Simulation summary

Q: What does rev-vdW-DF2//r2SCAN+rVV10 give for the ligand transfer F* + SiCl(CH3)3 → Cl* + SiF(CH3)3, which hands Cl to a top Zn atom (originally bonded to 5 F) on ZnF2(110) (1.65 nm² cell) (remark: not checked against measurements)?
A: The ΔE_min of the bound states found relative to the separated reactants is -1.58 eV and the energy of the separated products relative to the most strongly bound state found is 0.95 eV.

Task: estimate the rev-vdW-DF2//r2SCAN+rVV10 result for the ligand transfer F* + SiBr4 → Br* + SiFBr3, which hands Br to a top Al atom (originally bonded to 5 F) on five-coordinate site of α-AlF3(01-12) (1.92 nm² cell) (remark: not checked against measurements).
Answer: ΔE_min of the bound states found relative to the separated reactants -0.95 eV